First-principles data

Calculations on a Si atom occupying a Zr lattice site paired with a Ga atom occupying a Zr lattice site in baddeleyite (ZrO2) (charge 0, spin 1/2, about C1 symmetry, nucleus: Zr with 7 O at 2.06 to 2.22 Å, 2.22 Å from the atom with the most spin) with r2SCAN on HSE06 geometries (remark: a lower, rearranged state exists; the isotropic part is numerically unsure by about 3 MHz; the isotropic part lacks core polarization; in a test radical the isotropic part was over 25% off the all-electron value) yield an isotropic hyperfine parameter a for zirconium-91 of 10.2 MHz.